Task: estimate the r²SCAN+rVV10 with HSE06 band edges result for R-3c Ba3W2O9(01-12) on R-3m CdCN2(01-12).
Answer: valence band offset (Ba3W2O9 relative to CdCN2) -1.93 eV and conduction band offset (Ba3W2O9 relative to CdCN2) -0.61 eV

Q: What does r²SCAN+rVV10 give for the Pnma YAlO3(100)/Pca21 HfO2(110) interface?
A: The work per unit area to separate the interface into two free surfaces is 2.41 J/m2, the shortest interfacial contact distance is 2.06 angstrom and the interface dipole potential is 0.28 eV.

Q: What does r²SCAN give for Zr3Ir on amorphous ZrO2 (remark: a learned potential made the glass)?
A: The vacuum work function of the electrode cleaved from the insulator is 3.440 eV and the unrelaxed W_sep is 3.787 J/m2.

Task: estimate the r²SCAN+rVV10 with HSE06 band edges result for P21/m HfS3(001) grown on F-43m BeTe(110).
Answer: valence band offset (HfS3 relative to BeTe) -0.95 eV and conduction band offset (HfS3 relative to BeTe) -1.39 eV

Task: estimate the r²SCAN+rVV10 result for the I-4 ZnAl2Se4(100)/Fm-3m RbBr(100) interface.
Answer: work per unit area to separate the interface into two free surfaces 0.14 J/m2, shortest interfacial contact distance 3.42 angstrom and interface dipole potential 0.15 eV

Q: What does r²SCAN+rVV10 with HSE06 band edges give for I4/mmm Pt2Si(100) on P-4m2 InGaAs2(100) [zincblende (110)] (remark: this method failed a lab check: a barrier's change between two metals on one substrate)?
A: The n-type barrier height is 0.00 eV and the p-type barrier height is 0.56 eV.

Q: What does r²SCAN+rVV10 with HSE06 band edges give for Immm RbO(011) contacted by Pa-3 PdSb2(110) (remark: this method failed a lab check: a barrier's change between two metals on one substrate)?
A: The n-type barrier height is 2.65 eV and the p-type barrier height is 0.84 eV.

Q: What does r²SCAN+rVV10 give for the interface between TiN(001) and B-terminated TiB2(0001) (aluminium diboride structure)?
A: The reversible work per unit area to separate the interface into two free surfaces is 3.14 J/m2, the min(W_sep, 2γ_metal) is 3.14 J/m2, the equilibrium contact angle is 40 deg and the equilibrium interface separation deq is 2.29 angstrom.